Simulation summary

Task: estimate the GFN1-xTB (tight binding) result for Ga2InP3 (space group Cmc21) (under uniaxial strain of +2% in the [100] direction, other dimensions fixed).
Answer: strain energy Es 3.450 meV per atom and tension-positive uniaxial stress 2.329 GPa

Q: What does PET-OMAD-S (machine-learned potential) give for Al2LaB (space group P6222) (+1% [11-20] uniaxial strain)?
A: The strain energy Es is 0.774 meV per atom and the tension-positive uniaxial stress is 1.305 GPa.

Task: estimate the SevenNet-0 (machine-learned potential) result for W5Ge3 (space group P63/mcm) ((10-10)-plane biaxial strain: +0.5%).
Answer: strain energy Es -0.809 meV per atom and avg. in-plane stress (+ = tension) 0.386 GPa

Task: estimate the MACE-MPA-0 (machine-learned potential) result for ordered InAs0.5Sb0.5 (space group R3m) (+1% [1-100] uniaxial strain).
Answer: strain energy Es 0.517 meV per atom and tension-positive uniaxial stress 0.500 GPa

Q: What does DFT-PBE give for Si-XII (+1% [0001] uniaxial strain)?
A: The strain energy Es is 0.673 meV per atom and the tension-positive uniaxial stress is 1.193 GPa.

Task: estimate the PET-MAD-S 1.6 (machine-learned potential) result for LuCu4Al8 (space group I4/mmm) (+0.5% biaxial strain in the (001) plane).
Answer: strain energy Es 0.475 meV per atom and avg. in-plane stress (+ = tension) 1.029 GPa

Q: What does DFT (r2SCAN) give for Mn3Co3Sn2 (space group Amm2) (-1% biaxial strain in the (001) plane) (remark: doubtful)?
A: The strain energy Es is 1.734 meV per atom and the avg. in-plane stress (+ = tension) is -1.961 GPa.

Task: estimate the GFN1-xTB (tight binding) result for ordered Al0.25In0.75N (space group Cm) ((010)-plane biaxial strain: -1.5%).
Answer: strain energy Es 3.075 meV per atom and avg. in-plane stress (+ = tension) -2.060 GPa